Calculated properties

Compound; Symmetry; System; Functional; Softest optical mode frequency at q = 0 (negative if unstable) [cm⁻¹]
alpha-quartz GeO2; P3221; -; rigid-ion Morse (force field); 103.0
W₂Nb₃; Fmmm; -; PET-MAD-S 1.6 (machine-learned potential); 59.92
Pb4Zn4S7Se; Cm; -; PET-OMat-S (machine-learned potential); 37.16
ordered Sn₀.₂₅Si₀.₂₅Ge₀.₅; P3m1; -; PET-MAD-S 1.6+D3(BJ) (machine-learned potential); 42.03
InPbSi; P6₃/mmc; -; MACE-MPA-0 (machine-learned potential); -35.88
B₅N₂Sb₃; Imm2; -; PET-MAD-S 1.6 (machine-learned potential); -417.2
ordered Hf₀.₅Zr₀.₅N; P4/mmm; -; DFT-PBE; 166.5
Li₂Mn₃TaO₈; C2/m; -; PET-OMat-S (machine-learned potential); -182.5
TaWMo2Se8; Pmm2; -; GFN1-xTB (tight binding); 17.70
ScRuFe₂O₆; R3; -; SevenNet-l3i5 (machine-learned potential); 134.9
TiCrC₂; R-3m; -; DFT-PBE; 162.5
Sc6InAlN8; Pmmm; -; PET-OMat-S+D3(BJ) (machine-learned potential); 123.5
Mg₂GeSiN₄; Pc; -; PET-MAD-S 1.6+D3(BJ) (machine-learned potential); 189.0
3C-AlN; -; +1% biaxial strain in the (111) plane; vdW-DF-C09; 633.4
SnS₂; Fd-3m; -; DFT (LDA); 55.56
ordered ZnSe₀.₅Te₀.₅; P2; -; DFT-PBEsol; 43.66
WMoTe4; Pmma; +0.5% uniaxial strain along [001]; rVV10; 21.65
PtFeCo₃Ni₃; P4mm; -; PET-OMat-S (machine-learned potential); 116.5
TiMoAlC; P-3m1; at 6 GPa; PET-OMat-S (machine-learned potential); 93.83
ordered Cd₀.₅Mg₀.₅Te; P3m1; +1.6% biaxial strain in the (0001) plane; DFT-PBEsol; 31.05
CuAu-type CuInSe₂; -; -; PET-OMat-S (machine-learned potential); 50.33
PdCo₃; Pm-3m; -; EAM (force field); 163.4
Ba2CaSn3O9; P-3m1; -; rigid-ion Morse (force field); -54.18
Cd₃ZnSe₂Te₂; P3m1; -3% uniaxial strain along [0001]; SevenNet-0 (machine-learned potential); 22.97